DFT results

* Fm-3m dysprosium dihydride (111)/I4/mcm dizirconium silicide (101): r2SCAN+rVV10 interface separation energy 1.88 J/m2, minimum atom–atom distance between film and substrate 2.03 Å, contact potential difference -0.445 eV
* P63mc BeO(10-10) on R-3m KDyS2(10-14): r2SCAN+rVV10 with HSE06 band edges (remark: 4f levels left out) band offset VBM(BeO) − VBM(KDyS2) -2.27 eV, band offset CBM(BeO) − CBM(KDyS2) 4.16 eV